First-principles data

Task: estimate the RPBE//rev-vdW-DF2 result for the reaction MoF* + H* → Mo* + HF* on Mo/Si-terminated tetragonal MoSi2(110) (remark: this method puts whole depositions too far uphill).
Answer: reaction energy for separately adsorbed reactants and products 1.76 eV

Q: What does optB88-vdW//rev-vdW-DF2 give for the reaction Ir(cod)* → Ir* + cod* on Ir(211) (cod: 1,5-cyclooctadiene) (remark: this method puts whole depositions too far uphill)?
A: The reaction energy for separately adsorbed reactants and products is 0.15 eV.

Task: estimate the r2SCAN+rVV10 result for the reaction [C7H17NO2Si]H* + Hf(NMe2)4 → [C7H17NO2Si]Hf(NMe2)3* + HNMe2 (Hf(NMe2)4 = tetrakis(dimethylamido)hafnium) at a full inhibitor layer of (3-aminopropyl)triethoxysilane (bound by APTES + H* → SiC7H18NO2* + C2H6O; 1.4 per nm²), less one molecule per cell, on amorphous SiO2 with 4.1 OH per nm² (1.45 nm² cell) (remark: not checked against measurements; one patch of a glass that a learned potential made; other bonds change too; the slab has a lower form).
Answer: reaction energy from the separated reactants to the adsorbed products -0.96 eV and energy of the separated products relative to the separated reactants -0.23 eV

Task: estimate the r2SCAN+rVV10 result for the reaction O-H* + MoOF4 → O-MoF4(OH)* on OH-terminated amorphous HfO₂ (6.7 OH nm⁻²) (1.19 nm² cell) (remark: not checked against measurements; one patch of a glass that a learned potential made; other bonds change too).
Answer: reaction energy from the separated reactants to the adsorbed products -1.17 eV

Q: What does optB88-vdW//rev-vdW-DF2 give for Mo(OH)* → Mo* + OH* on the Mo(111) surface (remark: this method puts whole depositions too far uphill)?
A: The reaction energy for separately adsorbed reactants and products is 0.31 eV.

Task: estimate the rev-vdW-DF2//r2SCAN+rVV10 result for the reaction Hf(MeCp)2Me(OMe) → C14H19HfO* + H* (by C-H scission; Hf(MeCp)2Me(OMe) = methoxo(methyl)bis(methylcyclopentadienyl)hafnium) at a full inhibitor layer of ethanol (bound by EtOH → C2H5O* + ½ H2; 5.7 per nm²), less one molecule per cell, on clean Ru(0001) surface (1.57 nm² cell) (remark: not checked against measurements; the inhibitors move aside, over an unknown barrier).
Answer: reaction energy from the separated reactants to the adsorbed products -0.05 eV

Q: What does r2SCAN+rVV10//rev-vdW-DF2 give for the reaction Al(N(CH3)2)2(CH3)* → Al(N(CH3)2)2* + CH3* on Al-terminated Al3Ta(110) (remark: this method puts whole depositions too far uphill)?
A: The reaction energy for separately adsorbed reactants and products is 0.76 eV.

Task: estimate the rev-vdW-DF2 result for the decomposition of surface-bound CH₃OH to surface-bound CH₃O and hydrogen adatom on Rh(211) (remark: not checked against measurements).
Answer: reaction energy for separately adsorbed reactants and products -0.51 eV

Q: What does r2SCAN+rVV10//rev-vdW-DF2 give for SiClI* decomposition to SiI* + Cl* on the Si termination of C49-TiSi₂(021) in the a < c < b cell setting (remark: not checked against measurements)?
A: The reaction energy for separately adsorbed reactants and products is -0.76 eV.

Task: estimate the rev-vdW-DF2 result for Si₂H₆(ads) → SiH₃SiH₂(ads) + H(ads) on Si-terminated PtSi(011) (axes b < a < c) (remark: not checked against measurements).
Answer: reaction energy for separately adsorbed reactants and products -1.40 eV

Q: What does RPBE//r2SCAN+rVV10 give for the reaction SiH2CH3* + H* → SiH2* + CH4(g) (elimination from an adsorbed fragment; the group's CH3 leaves with the other site's H) at the two atoms of one dimer (Si-SiH2CH3 and Si-H) on otherwise H-terminated Si(001)-(2×1) (2.36 nm² cell) (remark: not checked against measurements; the path's product lies well above the lowest)?
A: The reaction energy including product desorption is 2.04 eV, the reaction energy to the adsorbed products, before desorption is 2.08 eV and the desorption energy E_des (gaseous product) is -0.04 eV.

Q: What does RPBE//rev-vdW-DF2 give for SiClCH₃(a) → CH₃(a) + SiCl(a) at the Si-terminated Mo₃Si(110) surface (remark: not checked against measurements)?
A: The reaction energy for separately adsorbed reactants and products is 0.11 eV.

Q: What does RPBE//rev-vdW-DF2 give for the decomposition of surface-bound CH₂NH₂ to surface-bound CHNH₂ and hydrogen adatom on W(110) (remark: not checked against measurements)?
A: The reaction energy for separately adsorbed reactants and products is -0.39 eV.

Q: What does rev-vdW-DF2//r2SCAN+rVV10 give for the reaction MoO2Cl2 → MoO2Cl* + Cl* at a full inhibitor layer of pivalic acid (bound by tBuCOOH → C5H9O2* + ½ H2; 3.9 per nm²) on bare TiN(100) (1.78 nm² cell) (remark: not checked against measurements; a product has no bond to the surface, and might desorb; the reference layer relaxed to a lower form)?
A: The reaction energy from the separated reactants to the adsorbed products is 0.98 eV.

Q: What does RPBE//rev-vdW-DF2 give for the reaction AlF* → Al* + F* on Al/Co-terminated CoAl(110) (remark: this method puts whole depositions too far uphill)?
A: The reaction energy for separately adsorbed reactants and products is 1.63 eV.

Task: estimate the r2SCAN+rVV10//rev-vdW-DF2 result for the reaction Ni(tmeda)Cl2* + Al* → Ni(tmeda)Cl* + AlCl* on Al/Ni-terminated NiAl(110) (tmeda: tetramethylethylenediamine) (remark: this method puts whole depositions too far uphill).
Answer: reaction energy for separately adsorbed reactants and products -1.90 eV

Q: What does r2SCAN+rVV10//rev-vdW-DF2 give for the decomposition of adsorbed SiHN(CH₃)₂ to adsorbed SiN(CH₃)₂ and adsorbed H on silicon-terminated TiSi(210) (indexed with b < c < a) (remark: not checked against measurements)?
A: The reaction energy for separately adsorbed reactants and products is 0.21 eV.

Q: What does rev-vdW-DF2 give for the reaction CH3CHO* → CH3CO* + H* on Si-terminated CoSi2(111) (remark: not checked against measurements)?
A: The reaction energy for separately adsorbed reactants and products is -0.21 eV.

Task: estimate the RPBE//rev-vdW-DF2 result for splitting of chemisorbed MoOCl into adsorbed MoO and a chlorine adatom on Si-terminated Mo₅Si₃(110) (remark: this method puts whole depositions too far uphill).
Answer: reaction energy for separately adsorbed reactants and products -0.26 eV

Task: estimate the optB88-vdW//rev-vdW-DF2 result for the reaction SiF3* → SiF2* + F* on Ni/Si-terminated NiSi(111) (remark: not checked against measurements).
Answer: reaction energy for separately adsorbed reactants and products -0.24 eV

Q: What does rev-vdW-DF2 give for the splitting of surface-bound Ta(CO)₄ into surface-bound Ta(CO)₃ and CO on the nitrogen-terminated (101̄1) face of the epsilon phase of TaN (remark: this method puts whole depositions too far uphill)?
A: The reaction energy for separately adsorbed reactants and products is -0.62 eV.

Task: estimate the rev-vdW-DF2 result for cyclo[CH₂CH₂CH₂CH₂CH₂]* → cyclo[CH₂CH₂CH₂CH₂CH]* + H* on Si-terminated RhSi(011) (MnP type, b < a < c) (remark: not checked against measurements).
Answer: reaction energy for separately adsorbed reactants and products -0.32 eV

Task: estimate the RPBE//rev-vdW-DF2 result for the reaction AlH(CH3)I* → AlHI* + CH3* on Al-terminated θ-CuAl2(001) (remark: this method puts whole depositions too far uphill).
Answer: reaction energy for separately adsorbed reactants and products 0.29 eV

Task: estimate the optB88-vdW//rev-vdW-DF2 result for the reaction Al(N(CH3)3)* → Al* + N(CH3)3* on Al/Sc-terminated Al3Sc(111) (remark: this method puts whole depositions too far uphill).
Answer: reaction energy for separately adsorbed reactants and products 0.01 eV

Q: What does rev-vdW-DF2//r2SCAN+rVV10 give for the reaction C2H5* + H* → C2H6(g) (recombinative desorption) at two bonded surface atoms (Al-C2H5 and N-H) on AlN (101̄0) surface, otherwise clean (1.23 nm² cell) (remark: not checked against measurements)?
A: The reaction energy including product desorption is 1.45 eV, the reaction energy to the adsorbed products, before desorption is 1.04 eV and the desorption energy E_des (gaseous product) is 0.40 eV.

Q: What does RPBE//r2SCAN+rVV10 give for the reaction F* + H* → HF(g) (recombinative desorption) at an atom of a step's edge and the lower terrace's nearest (Si-F and C-H) on 4H-SiC(0001̄) with bilayer-height steps and H termination away from the reaction site (2.62 nm² cell) (remark: not checked against measurements; a state with two lone dangling bonds may have a lower, spin-polarized form)?
A: The reaction energy including product desorption is 4.45 eV, the reaction energy to the adsorbed products, before desorption is 4.50 eV and the desorption energy E_des (gaseous product) is -0.05 eV.

Q: What does RPBE//rev-vdW-DF2 give for the reaction Ti(N(CH3)2)2Cl* + AlH(CH3)2Cl* → Ti(N(CH3)2)2(CH3)Cl* + AlH(CH3)Cl* on Al-terminated Al3Ti(110) (remark: this method puts whole depositions too far uphill)?
A: The reaction energy for separately adsorbed reactants and products is 0.18 eV.

Task: estimate the optB88-vdW//rev-vdW-DF2 result for the decomposition of surface-bound SiClCH₃ to surface-bound SiCH₃ and chlorine adatom on Ni(111) (remark: not checked against measurements).
Answer: reaction energy for separately adsorbed reactants and products -0.44 eV

Q: What does rev-vdW-DF2//r2SCAN+rVV10 give for the etch step HBr(g) → Br (on 3 Y) + H (on 1 O) (HBr splitting its H-Br bond, starting over Y and O) on Y₂O₃(111) (bixbyite, Ia-3, clean surface) (1.94 nm² cell) (remark: not checked against measurements)?
A: The relative energy of the product (separated reactants = 0) is -3.34 eV.

Task: estimate the HSE06-D3(BJ)//r2SCAN+rVV10 result for the reaction [C6H6N]* + HfCl4 → Cl* + [C6H6N]HfCl3 at a full inhibitor layer of aniline (bound by aniline + OH* → C6H6N* + H2O; 4.2 per nm²), less one molecule per cell, on Cu₂O(100) surface bearing 5.6 bridging OH groups per nm², representing the native oxide of copper (1.43 nm² cell) (remark: not checked against measurements; a surface atom is drawn up, over an unknown barrier).
Answer: energy of the separated products relative to the separated reactants 0.43 eV

Task: estimate the r2SCAN+rVV10//rev-vdW-DF2 result for the reaction CH3CCH2* → CH2CCH2* + H* on Co(0001) (remark: not checked against measurements; the program warned about an electronic state).
Answer: reaction energy for separately adsorbed reactants and products 0.05 eV

Task: estimate the r2SCAN+rVV10//rev-vdW-DF2 result for the elementary step Mo(NH₂)(HF)* → Mo(NH₂)* + HF* on the Mo/N termination of β-Mo₂N(001) (remark: this method puts whole depositions too far uphill).
Answer: reaction energy for separately adsorbed reactants and products 0.03 eV